r2SCAN+rVV10 gives Cd-site Ir in wurtzite CdS a shortest Ir–S bond length, q = +1 of 2.31 Å, a Δr(Ir) from the lattice site, q = +1 of 0.03 Å, a shortest Ir–S bond length, q = 0 of 2.37 Å and a Δr(Ir) from the lattice site, q = 0 of 0.02 Å.

r²SCAN predicts that Zn-site Ir in cubic Zn4SeS3 [P-43m, cubic] (an ordered alloy) (remark: this charge state isn't settled) has a shortest Ir–S bond length, q = +1 of 2.32 Å and a Δr(Ir) from the lattice site, q = +1 of 0.07 Å.